First-principles data

## CoNi2 in P63/mmc
r²SCAN results
mass density: 9.24 g/cc
energy relative to the most stable decomposition products: 24 meV atom⁻¹
cohesive energy: 4.65 eV atom⁻¹
density of states at the Fermi level: 1.16 per eV per atom

## Ba2Ca13Pt6In3 in C2/m
r²SCAN results
heat of formation: -0.76 eV atom⁻¹

## cesium hexafluorosilicate (111) in Fm-3m
r2SCAN+rVV10 results
VBM depth below vacuum: 7.86 eV

## HfBaSe₃ in Pnma
HSE06 results
theoretical energy gap: 1.12 eV

## Sn₂Zn₂MgLiNaS₈ in P-4
derived from HSE06, and from the study of doping limits (r2SCAN, against HSE06's band edges) results
width of the Fermi-level window between the doping limits: 0.64 eV

## Zr₆Sc₆Sr₂BaSb₆S₃ in Immm
PBEsol results
bulk modulus K: 79 GPa

## CoPd2 in P4/nmm
r²SCAN results
mass density: 10.98 g/cc
energy relative to the most stable decomposition products: 24 meV atom⁻¹
cohesive energy: 4.29 eV atom⁻¹
density of states at the Fermi level: 0.97 per eV per atom

## Au₅Ba in P6/mmm
r²SCAN results
shear elastic modulus: 17 GPa
Young modulus: 48 GPa

## Ta₂TiLiN₄ in P-3m1
r²SCAN results
heat of formation: -1.34 eV atom⁻¹

## Ga₂Mg₂SrN₄ in P4/m
a fit to the RPA's screening (on r2SCAN's bands) results
inverse range of the dielectric screening: 1.34 Å⁻¹

## Dy₃₁SbO₄₈ in R3
HSE06 results
remark: 4f levels left out
theoretical energy gap: 3.86 eV

## MnP-type nickel monosilicide
PBEsol results
mean formation energy of a set of vacancies: 1.50 eV

## Pd₆YLa in P4/mmm
r²SCAN results
V/N: 17.8 Å3/atom

## AlIn₂Tl₃Cl₁₈ in P2₁2₁2
r²SCAN results
theoretical Eg^dir: 1.69 eV
theoretical electronic band gap Eg with SOC included: 1.60 eV

## wurtzite-kesterite copper zinc silicon sulfide
r²SCAN results
mass density: 4.04 g/cc
energy relative to the most stable decomposition products: -17 meV atom⁻¹
cohesive energy: 3.90 eV atom⁻¹
experiment: Cu2ZnSiS4 (α, orthorhombic): density 3.964 g/cm³ (X-ray density)

## β-gold monoselenide (100)
r2SCAN+rVV10 results
VBM depth below vacuum: 5.66 eV